| crystal | space group | case | method | electron affinity χ [eV] |
|---|---|---|---|---|
| zinc-blende Si0.5Ge0.5(110) surface | F-43m | 17.7 Å film, hydrogen-capped | PBE | 3.54 |